{"compound": "MoN (molybdenum mononitride)", "space_group": "#194", "system": "biaxial ε∥ = +1.5%, (0001) plane", "method": "DFT (PBE)", "DOS near EF (about ±0.2 eV) [states/eV per atom]": 0.410, "strain energy per atom [meV per atom]": 9.059, "mean in-plane normal stress in the tension-positive convention [GPa]": 9.665}